| crystal | symmetry | system | functional | remark | result | experiment |
|---|---|---|---|---|---|---|
| In$_4$PAs$_3$ | Cm, no. 8 | (010) slab, 6.4 Å film | DFT-HSE06 | - | calculated VBM–CBM gap 1.1 eV | - |
| intermetallic La$_{12}$Y$_3$Sc | P4/mmm, no. 123 | Sc$_\text{Y}^{0}$ center (site 1 of 2), 32-atom cell, from the pure elements | DFT-r2SCAN | - | E$_{form}$ 0.1 eV | - |
| intermetallic Pt$_4$Sn | Imma, no. 74 | (001) slab, 22.0 Å film | rMS-RPBEl | - | calculated VBM–CBM gap 0.0 eV | - |
| intermetallic Ti$_3$Co$_2$Cu$_3$ | P-62m, no. 189 | - | DFT-PBEsol | - | cell volume per atom 13 A^3/atom | - |
| HgSbAs | R3m, no. 160 | (11-20) slab, 5.8 Å film | DFT-HSE06 | doubtful | calculated direct gap E$_g$,dir 0.409 eV | - |
| InAlTe3 | P21/c | (100) surface, 12.4 Å film | DFT-HSE06 | - | calculated direct gap E$_g$,dir 1.687 eV | - |
| intermetallic WPt$_{12}$ | Im-3, no. 204 | (001) slab, 11.1 Å film | DFT-PBEsol | - | near-Fermi-level density of states (DOS, window half-width ≈ 0.2 eV) 1.205 states/eV per atom | - |
| Ba$_3$SiO$_5$ | I4/mcm, no. 140 | Na$_\text{Ba}$ center (10-fold site), 1 in 12 | DFT-HSE06 | doubtful: it includes the strain energy of another functional's geometry | substitution energy E$_{sub}$ 4.7 eV | - |
| intermetallic Rh$_5$Al | - | (101)-oriented slab, about 11 Å thick ({331} on the underlying cubic axes), with Ir for the outermost Rh | DFT-HSE06 | - | work function Φ 4.9 eV | - |
| intermetallic CaCu$_9$Cd$_2$ | P4/mbm, no. 127 | (100) slab, 4.1 Å film | HISS | doubtful: it includes the strain energy of another functional's geometry | surface energy γ 1.3 J/m^2 | - |
| CaPb$_2$Te$_3$ (calcium lead telluride) | P-3m1, no. 164 | (10-10) slab, 11.8 Å film | r²SCAN+SOC | - | calculated direct gap E$_g$,dir 0.746 eV | - |
| bcc V | - | (001) slab, 8.9 Å film | DFT (LDA) | - | work function Φ 4.0 eV | V (Im-3m): work function = 4.3 eV (bulk) |
| intermetallic Ca$_3$Pd$_2$Au | Cmmm, no. 65 | - | DFT-PBEsol | without LO-TO splitting | highest phonon wavenumber at q = 0 (without LO–TO splitting) 205 cm⁻¹ | - |
| SnAg$_2$SeTe$_2$ | Cmc2$_1$, no. 36 | - | DFT-PBEsol | - | cell volume per atom 30 A^3/atom | - |
| ramsdellite TiO$_2$ | - | - | DFT-r2SCAN | doubtful: two programs disagree under PBEsol | optical reflectivity at a wavelength of 589 nm 19.93 %; extinction coefficient κ (λ = 193 nm) 1.000 | - |
| intermetallic AgZn$_2$Ga | P4/mmm, no. 123 | (110) slab, 4.8 Å film | DFT-PBEsol | - | near-Fermi-level density of states (DOS, window half-width ≈ 0.2 eV) 0.292 states/eV per atom | - |
| ZrWGe | Pnma | (100) surface, 14.0 Å film | r²SCAN+SOC | doubtful: it includes the strain energy of another functional's geometry | surface energy γ 3.0 J/m^2 | - |
| K3F2Br | Immm | Te substituting for Br, 1 in 5 | DFT-PBEsol | doubtful: two programs disagree under PBEsol | largest atomic spin magnetic moment 0.744 μB | - |
| Mg$_2$CaAsSb | P3m1, no. 156 | (11-20) slab, 13.5 Å film | DFT-HSE06 | - | EA 3.0 eV | - |
| Ca$_4$GeSe$_5$ | I4, no. 79 | Ge$_\text{Ca}^{0}$ center, 30-atom cell | DFT-HSE06 | - | calculated largest gap near E$_F$ 2.744 eV; calculated energy of the lowest unoccupied state relative to the highest occupied state 2.744 eV | - |
| RaAs2O6 | P-31m | - | DFT-r2SCAN | - | reciprocal of the direction-averaged inverse hole effective mass 2.234 mₑ | - |
| L21 AlRu$_2$Nb | - | Mn$_\text{Al}$ center, 1 in 8 | r²SCAN+rVV10 | - | substitution energy E$_{sub}$ 1.8 eV | - |
| WAlN2 | P3m1 | (11-20) surface, 4.5 Å film | MS-PBEl | - | EA 3.2 eV | - |
| intermetallic NbWCo$_6$ | Pmm2, no. 25 | - | DFT-PBEsol | - | near-Fermi-level density of states (DOS, window half-width ≈ 0.4 eV) 1.103 states/eV per atom; spin polarisation in the vicinity of the Fermi level -11.26 %; largest atomic spin magnetic moment 0.642 μB | - |